Calculated properties

| Crystal | Symmetry | Theory | Remark | Density of states within about 0.2 eV of the Fermi level [states/eV per atom] | Spin polarisation near the Fermi level [%] |
|---|---|---|---|---|---|
| PbFeRu₂ | Fm3̄m | revPBE | doubtful | 0.529 | 49.40 |